First-principles data

cubic zirconium(III) nitride (ZrN) [F$\bar{4}$3m]
functional: PBEsol
remark: without LO-TO splitting
highest optical phonon frequency at Γ: 496 1/cm

monoclinic Cd$_2$ZnS$_3$ [C2], (001) plane strained biaxially by -1%
functional: PBEsol
unit cell dimension a: 12.56 Å
unit-cell parameter b: 5.593 Å
unit cell dimension c: 8.067 Å
volumetric mass density: 4.758 g/cm^3
average nearest-neighbor distance ⟨d$_{NN}$⟩: 2.384 Å
shortest S nearest-neighbour distance: 2.322 Å

trigonal Al$_2$Ru [P$\bar{3}$m1]
functional: revPBE
average volume per atom: 15.2 Å³/atom

Ge2SiN4 [I-42d]
functional: PET-MAD-S 1.6 (machine-learned potential)
heat of formation: -0.49 eV atom⁻¹

melilite-type Sr$_2$MgGe$_2$O$_7$
functional: PBE
electron band mass: 0.40 mₑ

tetragonal AlGaB$_2$P$_4$ [P$\bar{4}$2m]
functional: MACE-MPA-0 (machine-learned potential)
heat of formation: -0.21 eV atom⁻¹

cubic La$_2$ScTiO$_6$ [Fm$\bar{3}$m]
functional: PBEsol
average volume per atom: 12.5 Å³/atom

orthorhombic zirconium(IV) silicate (ZrSiO$_4$) [Cmmm]
functional: r²SCAN
electron band mass: 0.62 mₑ